DFT results

ZnPtO₃ in R3c, #161; r2SCAN+D3(BJ); effective mass of electrons: 1.05 m₀